DFT results

Task: estimate the r2SCAN+rVV10 result for PaVO5 [C2/c].
Answer: energy of formation -3.18 eV per atom

In experiments on LiBO2 (P21/c), the formation enthalpy is -1032.2 kJ/mol (298.15 K).
Task: estimate the r²SCAN result for LiBO2 [I-42d].
Answer: energy of formation -2.55 eV per atom